{"formula": "CoSi2 (cobalt disilicide)", "sg": "Fm-3m", "case": "free-standing 0.38 nm thick (110) film, number of atomic layers N = 2", "xc": "DFT (r2SCAN)", "remark": "not checked against measurements", "excess energy with respect to bulk at 0 K [eV/atom]": 0.748, "excess energy per unit nominal surface area at 0 K [J/m^2]": 1.80}
{"formula": "the gas-phase dissociative ionization e⁻ + SiMe2 → SiMe + CH3⁺ + 2 e⁻", "xc": "r2SCAN-D4//ωB97X-D3(BJ)", "remark": "not checked against measurements", "thermochemical threshold at 0 K [eV]": 13.06}
{"formula": "gas-phase reaction TeH(hmds) → Te + SiMe3(NHSiMe3)", "case": "hmds: bis(trimethylsilyl)amido", "xc": "r2SCAN-D4//PBE0-D3(BJ)", "remark": "not checked against measurements; spin-orbit coupling is treated only roughly", "enthalpy of reaction at 298 K [kJ/mol]": 44.9}
{"formula": "short-circuited VN(001)/KNbO3(001)/VN(001) heterostructure with KNbO3 in the tetragonal P4mm phase", "case": "17 cation planes thick, ending in KO, rock-salt VN strained to fit the film, abrupt single-domain model, polarity named as it started, planes counted from the interface that the polarization points away from", "xc": "r2SCAN+rVV10", "remark": "not checked against measurements; the film lost most of its polarization as it relaxed", "mean net Bader charge on the cations of cation layer 13 [e]": 0.83, "mean net Bader charge on the cations of cation layer 14 [e]": 2.79, "mean net Bader charge on the cations of cation layer 15 [e]": 0.83, "mean net Bader charge on the cations of cation layer 16 [e]": 2.72, "mean net Bader charge on the cations of cation layer 17 [e]": 0.81}
{"formula": "amorphous In-Ga-Zn-O (In:Ga:Zn = 1:2:1)", "case": "Ga atom (bonded to 4 O; 3.52 Å from the defect) at an O vacancy (charge 0; the missing O was bonded to 2 Ga and 1 Zn; nearest metals Ga at 1.5 Å, Ga at 1.6 Å, Zn at 2.1 Å, Zn at 3.4 Å and Ga at 3.5 Å)", "xc": "DFT (r2SCAN)", "remark": "such values missed their lab check; a learned potential made the glass", "nuclear quadrupole coupling constant C_Q of ⁷¹Ga [MHz]": 20.3, "quadrupolar asymmetry": 0.71}
{"formula": "the reaction CH3CCHC(CH3)O* → CH3CCHCCH3* + O* on Al/Ni-terminated NiAl(110)", "xc": "optB88-vdW//rev-vdW-DF2", "remark": "not checked against measurements", "reaction energy at infinite separation of the adsorbed species [eV]": -0.38}
{"formula": "the gas-phase reaction ZrCl3(SMe) → ZrCl3 + SMe", "xc": "PBE0-D3(BJ)", "Zr-S internuclear distance to the outgoing ligand in the undissociated reactant [Å]": 2.380, "total bond order to the leaving ligand (Wiberg-Mayer analysis)": 1.13, "reciprocal of the compliance constant of the bond that breaks [N/m]": 228, "Bader charge of the leaving ligand in the reactant [e]": -0.45, "D_e to unrelaxed fragments [kJ/mol]": 376}
{"formula": "chd adsorbed on Si-terminated Mo3Si(110)", "case": "chd: 1,3-cyclohexadiene", "xc": "optB88-vdW//rev-vdW-DF2", "remark": "the same calculation in rev-vdW-DF2 missed its lab check on binding energies", "ΔG of adsorption at 200 °C and a pressure of 10 Pa, harmonic adsorbate model [eV]": -0.01, "ΔG of adsorption at 300 °C and a pressure of 10 Pa, harmonic adsorbate model [eV]": 0.28, "ΔG of adsorption at 400 °C and a pressure of 10 Pa, harmonic adsorbate model [eV]": 0.57}
{"formula": "monoclinic ZrO2", "sg": "P21/c", "case": "vacancy of Zr, net spin 0 μB at charge -2 and 1 μB at charge -3, in a metastable form at charge -3", "xc": "DFT (r2SCAN)", "remark": "one charge is never the lowest (negative U); from an extrapolated curve; such values missed their lab check", "lattice relaxation energy in charge state -2, starting from the relaxed structure of charge state -3 [eV]": 2.68, "lattice relaxation energy in charge state -3, starting from the relaxed structure of charge state -2 [eV]": 3.76}
{"formula": "Ru (elemental ruthenium)", "sg": "Fm-3m", "case": "P on Ru's site at the intrinsic stacking fault on (111)", "xc": "RPBE on rescaled r2SCAN geometries (VASP)", "remark": "not checked against measurements; the reference site may not be converged", "ΔE_seg (site adjacent to the fault plane, nearest position, negative = segregation favored) [eV]": 0.312, "segregation energy at the lowest-energy site near the fault (negative = bound) [eV]": -0.021}
{"formula": "cleavage of NH* to H* + N* on Mo(110) predosed to a coverage of 12.5 NH/nm²", "case": "simulation cell of 1.12 nm² in the surface plane", "xc": "RPBE//rev-vdW-DF2", "reverse activation barrier from the separately adsorbed products [eV]": 1.48, "coverage-induced shift of the transition-state energy from its clean-surface value, both relative to the gas phase [eV]": 1.29}
{"formula": "gas-phase reaction PtF6 → PtF5 + F", "xc": "ωB97M(2)//PBE0-D3(BJ)", "remark": "not checked against measurements; the functionals disagree widely; spin-orbit coupling is treated only roughly", "bond dissociation enthalpy, ΔH_298 [kJ/mol]": 201.2}
{"formula": "gas-phase reaction SiH3OCH(CH3)2 → SiH3OCHCH3 + CH3", "xc": "PBE0-D3(BJ)", "remark": "not checked against measurements", "enthalpy of reaction at 298 K [kJ/mol]": 349.4, "reaction entropy change, ΔS_r, at 298 K and 1 bar [J/(mol K)]": 175}
{"formula": "bare (110) face of tungsten", "case": "MoCl5 adsorbed on a full inhibitor layer of hexanethiol (bound by HexSH → C6H13S* + ½ H2; 6.1 per nm²), less one molecule per cell,, 1.48 nm² supercell, gas pressure 10 Pa", "xc": "transition-state theory on r2SCAN+rVV10", "remark": "not checked against measurements; each molecule is taken to wait as the bound ion; it binds more strongly between the inhibitors; the adsorbed precursor is ionized, so this holds only at about one per cell; the reference layer relaxed to a lower form; with estimated vibrations", "log10(θ) at adsorption-desorption equilibrium for the intact molecule, 400 °C, reactions ignored": -0.5}
{"formula": "Si-N cleavage reaction in silicon nitride wet etching by aqueous HF2⁻ (model cluster Si(NH2)2(OH)-NHSiH3)", "case": "1 M etchant, 3 more waters treated explicitly, associative channel, distinct from the lowest-lying path found", "xc": "r2SCAN-D4/SMD//B3LYP-D4", "remark": "this method missed its lab check; ωB97M-V's Si-N barriers are far below those from measured etch rates", "largest free energy barrier at 25 °C measured from the reactants or any preceding minimum [kJ/mol]": 74.8}
{"formula": "bare Si(100), with buckled dimers (p(2×2))", "case": "band of the symmetric C-H stretch of CH3 bonded to N (2 modes per cell) at the reacting site after the step SiMe3(NMe2) → SiMe3* + NMe2*, 1.2 nm² cell", "xc": "rev-vdW-DF2", "remark": "not checked against measurements; the product may have lower forms", "I_IR per cell (E ⊥ surface) [km/mol]": 17}
{"formula": "MgCl2(10-14)", "case": "top Mg atom (originally bonded to 5 Cl) carrying 1 CF3COO (the surface has 1 Cl fewer), lateral cell area of 1.56 nm²", "xc": "r2SCAN+rVV10", "Mg Bader charge [e]": 1.75, "net Bader charge of all ligands [e]": -0.95, "displacement of the Mg atom away from the surface [Å]": 0.05, "shortest bond length between the Mg atom and the surface [Å]": 2.37, "number of remaining Mg–surface bonds": 4}
{"formula": "α-cristobalite SiO2(101) slab with single (Q3) silanols at a coverage of 4.9 nm⁻²", "case": "Zr atom (in C12H34N4Zr; bonded to 4 N, and to O of the surface) of reacted Zr(NEtMe)4 (turned into C12H34N4Zr (with H2 from the slab, on O)), θ = 0.61 nm⁻²", "xc": "r2SCAN ΔSCF on r2SCAN+rVV10 geometries", "remark": "its lab check passed, but had no case like this; its calibration, in a metal, may not carry over; other products may be lower; less sure for a transition metal in a compound", "Zr 3d5/2 core-electron binding energy (CEBE) from the adsorbate-free substrate's vacuum level on a scale anchored to one measured line [eV]": 186.90}
{"formula": "CH3CH2CH2CH adsorbed on Si-terminated ZrSi2(021) (axes c < a < b)", "xc": "RPBE//rev-vdW-DF2", "remark": "the same calculation in rev-vdW-DF2 missed its lab check", "formation energy relative to CH4(g) and H2(g) [eV]": 3.51}
{"formula": "polar orthorhombic (Pca21) Hf0.5Zr0.5O2 with N on 1.56% of the anion sites and F on 1.56% of the anion sites", "case": "0 GPa, Hf16Zr16O62NF quasirandom supercell, single configuration", "xc": "r2SCAN+rVV10", "remark": "not checked against measurements", "tr(ε_∞)/3": 4.91}
{"formula": "amorphous phase of Pd78Cu6Si16", "case": "without spin polarization, covalent radii sum plus 0.45 Å tolerance for neighbours", "xc": "DFT (r2SCAN)", "remark": "a learned potential made the glass", "mean Cu-Cu bond length [Å]": 2.59, "mean Cu-Pd bond length [Å]": 2.69, "mean Pd-Pd bond length [Å]": 2.85, "mean Cu-Si bond length [Å]": 2.59, "mean Pd-Si bond length [Å]": 2.46}
{"formula": "Fe-doped m-ZrO2 (P21/c), 18.8 cat% Fe, with 4.69% compensating O vacancies", "case": "0 GPa, Zr26Fe6O61 quasirandom supercell, single configuration", "xc": "DFT (r2SCAN)", "remark": "not checked against measurements; an electronic state is unsure", "shortest axis of the pseudocubic unit cell [Å]": 5.144, "intermediate-length cell edge in the pseudocubic setting [Å]": 5.158, "longest pseudocubic lattice parameter [Å]": 5.316}
{"formula": "NiSrGe2", "sg": "Cmcm", "case": "r2SCAN-optimized geometry with lattice parameters c < a < b", "xc": "PBEsol + Boltzmann transport with a constant mean free path", "remark": "the same calculation in r2SCAN missed its lab check; so anisotropic that a polycrystal's value can lie far from the mean", "Hall carrier density at 295 K from the absolute value of the average Hall coefficient [×10²² cm⁻³]": 5.13, "μ_Hall/ℓ (T = 295 K, MFP ℓ in nm) [cm²/(V s)]": 0.910}
{"formula": "the reaction CH3N(CH3)CH2CHN(CH2)CH3* → CH3N(CH3)CH2CN(CH2)CH3* + H* on Al/Co-terminated CoAl(110)", "xc": "optB88-vdW//rev-vdW-DF2", "remark": "the same calculation in rev-vdW-DF2 missed its lab check", "reaction barrier measured from the adsorbed reactant [eV]": 0.72}
{"formula": "InGaZnO4 (indium gallium zinc oxide)", "sg": "P2/m", "case": "N–vacancy defect pair (N(O)–Vac(In)), Ga/Zn row ordering, q = +2, point group C1", "xc": "RPBE at r2SCAN's lattice", "interatomic distance d_N–O from the defect N, averaged over 2 adjacent O atoms [Å]": 1.279}
{"formula": "gaseous HfF2(NMe2)", "case": "name: (dimethylamido)difluorohafnium", "xc": "CCSD(T)//ωB97X-D3(BJ)", "remark": "not checked against measurements", "IE_v [eV]": 7.01, "adiabatic IE [eV]": 6.83, "electron affinity at the fixed neutral geometry [eV]": 0.80, "adiabatic electron affinity E_ea [eV]": 0.86, "anion vertical electron detachment energy (VEDE) [eV]": 0.90}
{"formula": "Al(CH3)I2* → AlI2* + CH3* on Al-terminated Al3Ta(110)", "xc": "RPBE//rev-vdW-DF2", "remark": "the saddle has no imaginary mode on a rigid slab", "reaction barrier measured from the adsorbed reactant [eV]": 0.68, "transition-state level on the energy profile, with the gas-phase reactant as zero [eV]": -0.52}
{"formula": "adsorbate-free Al (111) facet", "case": "Si atom (in Cl3Si; bonded to 3 Cl, and to Al of the surface) of reacted SiCl4 (split into Cl3Si (on Al) and Cl (on Al)), θ = 0.91 nm⁻²", "xc": "RPBE ΔSCF on r2SCAN+rVV10 geometries", "remark": "not checked against measurements; other products may be lower", "Si 2p3/2 binding energy shift relative to Si bonded to 4 Cl in gas-phase SiCl4, with the work function of the adsorbate-free surface added [eV]": -4.35}
{"formula": "free pair of neutral boron and osmium atoms", "case": "pair energy minus the sum of the isolated-atom energies, lowest state found", "xc": "scalar-relativistic Hartree-Fock", "remark": "not checked against measurements; lacks spin-orbit coupling, which matters here", "potential energy of interaction with the atoms 0.7 Å apart [eV]": 192.5, "potential energy of interaction with the atoms 0.8 Å apart [eV]": 113.6, "potential energy of interaction with the atoms 0.9 Å apart [eV]": 68.36, "potential energy of interaction with the atoms 1 Å apart [eV]": 41.00, "potential energy of interaction with the atoms 1.1 Å apart [eV]": 23.65, "potential energy of interaction with the atoms 1.2 Å apart [eV]": 13.17}
{"formula": "β-trisilicon tetranitride", "sg": "P6_3/m", "case": "native N interstitial (N(i)), N↑ − N↓ equivalent to 1 μB at q = 0 and 0 μB at q = -1, higher-lying local minimum at q = 0", "xc": "hybrid DFT (HSE06)", "mass-weighted structural difference ΔQ = (Σ m_i ΔR_i²)^½ between charge states 0 and -1 [amu^½ Å]": 2.36, "maximum ionic displacement between the 0 and -1 charge states [Å]": 0.34}
{"formula": "amorphous In-Ga-Zn-O (In:Ga:Zn = 4:2:3)", "case": "In atom (neighbours O at 2.03, 2.08, 2.13, 2.18 and 2.30 Å; nearest metal Ga at 2.95 Å; 4.71 Å from the defect) at an O vacancy (charge +1; the missing O was bonded to 1 In, 1 Ga and 1 Zn; nearest metals Ga at 1.7 Å, In at 2.0 Å, Zn at 2.3 Å, In at 3.2 Å and Zn at 3.4 Å)", "xc": "LAK on r2SCAN geometries", "remark": "not checked against measurements; a learned potential made the glass; the isotropic part lacks core polarization; this form is never the stable one in HSE06", "A_iso(¹¹⁵In) [MHz]": 27.6, "¹¹⁵In A-tensor principal value (smallest by absolute value) [MHz]": 24.2, "¹¹⁵In A-tensor principal value (middle by absolute value) [MHz]": 24.7, "largest-magnitude principal value of the ¹¹⁵In hyperfine tensor [MHz]": 33.8}
{"formula": "W(001)/o-Hf0.5Zr0.5O2/W(001) heterostructure with excess O at an areal density of 6.0 nm⁻²", "case": "Hf atom (bonded to 6 O at 1.95 to 2.74 Å and 1 F at 2.23 Å; bonded to the added F; 3.2 Å into the orthorhombic Hf0.5Zr0.5O2 from the electrode's outer plane that the polarization points away from) at F on O's site (1.9 Å into the orthorhombic Hf0.5Zr0.5O2 from the electrode's outer plane that the polarization points away from) in a stack", "xc": "LAK ΔSCF on r2SCAN geometries", "remark": "atoms' shifts narrowly missed their lab check; one small model of the interface; the stack has a lower, rebuilt form; the frozen core made Hf's shifts 21% too large in test molecules", "ΔBE (Hf 4f, same atom, with defect minus without) [eV]": 0.02}